DFT results

Crystal; System; Method; Remark; Ru 3d5/2 core-level binding energy (CLBE, Fermi-level reference, aligned to one measured peak) [eV]; Binding energy offset of the ruthenium 3d5/2 photoemission peak from the substrate's own peak [eV]; Initial-state contribution to the substrate-referenced ruthenium 3d5/2 binding-energy shift [eV]; Final-state relaxation term in BE(Ru 3d5/2) − BE(substrate Ru 3d5/2) [eV]
Ru(0001)-(2×2) with 0.25 ML of O in hcp sites; "surface Ru atom (bonded to H, O and 9 Ru; 1.1 Å below the adsorbate-free surface's top heavy atom; one of 2 alike) beside reacted H2Se (split into HSe (on Ru) and H (on Ru)), θ = 0.99 nm⁻²"; r2SCAN ΔSCF on r2SCAN+rVV10 geometries; "its lab check passed, but had no case like this; other products may be lower"; 280.06; 0.07; 0.13; -0.06